First-principles data

compound & space group & system & theory & atomic volume [Å^3/atom] \\
\hline
Pd8Mn & I4/mmm, no. 139 & spins alternating (110) planes & r²SCAN & 14.9 \\
Ga2InAlPSb3 & P1, no. 1 & P1 order with 83% unlike pairs & PBEsol & 27.9 \\
In2CdCu2Se5 & Cm, no. 8 & +0.8% biaxial strain in the (001) plane & PBEsol & 25.0 \\
GaIn3BSb5 & R3m, no. 160 & - & r²SCAN & 30.5 \\